First-principles data

Task: estimate the HSE result for tetragonal U3Si.
Answer: calculated E_gap 0.00 eV
In the lab, it shows a band gap of 0 eV (metallic, no gap).

Q: What does r2SCAN+D3(BJ) give for orthorhombic Ga4N2PAs (Pmm2) (remark: doubtful: two programs disagree under rev-vdW-DF2)?
A: The lattice constant b is 7.313 Å.

Task: estimate the r²SCAN result for orthorhombic CaEuFe4Si4 (Cmmm) (-3% biaxial (010) strain at constant perpendicular cell length) (remark: doubtful: it relaxed to a cell whose proportions differ from the given one's by over 8%).
Answer: net magnetization 1.50 μB per atom

Task: estimate the DFT-LDA result for monoclinic GeIBr (C2/m) (remark: doubtful).
Answer: harmonic mean of the directional hole effective masses 0.604 m0

Q: What does r²SCAN give for rhombohedral TiSn3S7Se (R3m) (-2% [0001] uniaxial strain)?
A: The calculated E_gap is 0.69 eV.

Q: What does mBEEF give for cubic HfZr3Co4Pt4In4 (P-43m) (parallel spins) (remark: doubtful)?
A: The mean atomic volume is 16.7 Å3/atom.

Task: estimate the MACE-MPA-0 (machine-learned potential) result for hexagonal AsS (P6_3/mmc) (remark: doubtful: it includes the strain energy of another functional's geometry).
Answer: formation energy 0.30 eV atom⁻¹
In experiments on AsS (β, realgar), the formation enthalpy is -31 kJ/mol (298.15 K).

Q: What does LAK give for tetragonal YGe2TaO8 (I-4m2) (+4.5% [001] uniaxial strain)?
A: The effective mass of electrons is 1.72 m0.

Task: estimate the WC result for tetragonal Co4Si (I4/m) (FM state) (remark: doubtful: it includes the strain energy of another functional's geometry).
Answer: formation energy -0.22 eV atom⁻¹

Task: estimate the r2SCAN+D4 result for monoclinic C10H10F6IN2P (C2/m) (under biaxial strain of -1.5% in the (100) plane).
Answer: calculated lowest direct bandgap 3.828 eV

Q: What does MS1 give for tetragonal Pd2NiIn (P4/mmm)?
A: The net magnetization is 0.21 μB per atom.

Q: What does GGA-PBEsol give for tetragonal RhNi4 (I4/mmm) (+2% biaxial (001) strain at constant perpendicular cell length)?
A: The mean NN distance is 2.495 Å, the shortest center-to-vertex distance in the Ni coordination polyhedron is 2.463 Å and the longest Ni–X distance (X = first-shell neighbor) is 2.588 Å.